{"formula": "In8IrLa2", "sg": "#65", "case": "Hf_La, 1 of 6 replaced", "xc": "HSE06", "remark": "doubtful: it includes the strain energy of another functional's geometry", "ΔE_sub [eV]": 2.06}
{"formula": "Mo3NbS2Se6", "sg": "#187", "case": "As_Se (site 3 of 3), 1 of 18 replaced", "xc": "r²SCAN+D3(BJ)", "ΔE_sub [eV]": 1.52}
{"formula": "Sc2Nb2Fe2Si3Ge", "sg": "Cm", "xc": "r2SCAN", "average DOS within approximately ±0.4 eV of the Fermi level [states/eV per atom]": 0.711, "mixing energy relative to ScNbFeSi2 and ScNbFeGe2 in the C2/m structure [meV atom⁻¹]": 33.12}
{"formula": "SnPd2Er", "case": "slab model of the (110) surface, ca. 9 Å thick, outermost erbium exchanged for lithium", "xc": "PBEsol", "remark": "doubtful", "average DOS within approximately ±0.2 eV of the Fermi level [states/eV per atom]": 1.271, "spin polarisation near the Fermi level [%]": -65.39}
{"formula": "Nb2Ba4O9", "sg": "#176", "case": "Ta_Nb, 1 of 4 replaced", "xc": "N12", "ΔE_sub [eV]": -0.51}
{"formula": "CrNb2TaN2(100) surface", "sg": "#129", "case": "6.1 Å thin film", "xc": "HSE06", "calculated Eg [eV]": 0.00}
{"formula": "PtSiS", "case": "(100) film, about 9 Å thick", "xc": "N12-SX", "calculated min. direct gap [eV]": 0.666}
{"formula": "PtCoSi(110) surface", "sg": "#216", "case": "5.8 Å thin film", "xc": "PBEsol+DMFT", "calculated Eg [eV]": 0.00}
{"formula": "AgAu(001) surface", "sg": "#74", "case": "12.1 Å thin film", "xc": "EAM (force field)", "surface formation energy [J/m²]": 1.04}
{"formula": "Hf5N4", "sg": "R-3m", "case": "Ta substituting for Hf (site 1 of 3), 1 in 20", "xc": "AM05", "remark": "doubtful: the average over energy may be far from the value at the Fermi level itself, and can even change the other way", "average DOS within approximately ±0.4 eV of the Fermi level [states/eV per atom]": 0.420}
{"formula": "Al3PAs2", "sg": "#5", "xc": "PBEsol", "calculated Eg [eV]": 1.20}
{"formula": "Ta2TiO6", "sg": "C2/m", "case": "N substituting for O (site 4 of 5), 8.33% N", "xc": "mBEEF", "average DOS within approximately ±0.4 eV of the Fermi level [states/eV per atom]": 0.270, "spin polarisation near the Fermi level [%]": 58.58, "total spin magnetic moment of the cell [μ_B]": 2.984, "maximum local spin moment [μ_B]": 0.979}
{"formula": "Ta3B4", "sg": "#71", "case": "Mo_Ta (12-fold site), 1 of 15 replaced", "xc": "r2SCAN", "lattice parameter along the a axis [Å]": 3.131, "lattice constant b [Å]": 3.283, "lattice parameter c [Å]": 13.99, "doped-site bond distance d_avg, averaged over the 12 nearest neighbours [Å]": 2.453, "change in cell volume per atom [%]": -0.339}
{"formula": "AlTa2ZrC2", "sg": "#194", "case": "neutral Vac_C, periodic cell with 48 atoms", "xc": "HSE12s", "remark": "doubtful: the average over energy may be far from the value at the Fermi level itself, and can even change the other way", "average DOS within approximately ±0.4 eV of the Fermi level [states/eV per atom]": 0.237}
{"formula": "monazite-type LaAsO4", "experiment": "formation enthalpy = -1556.9 kJ/mol (298 K)", "xc": "PBEsol", "ΔHf [eV per atom]": -2.44}
{"formula": "D022 NbAl3", "sg": "I4/mmm", "case": "In substituting for Nb, 11.1% In", "xc": "HISS", "average DOS within approximately ±0.4 eV of the Fermi level [states/eV per atom]": 0.187}